Simulation summary

When Pt9NiMn2 (space group P-3m1) is calculated with optB86b-vdW (remark: doubtful: it includes the strain energy of another functional's geometry), the alloy formation enthalpy from the Pm-3m parent compounds MnPt3 and NiPt3 is 8.842 meV per atom.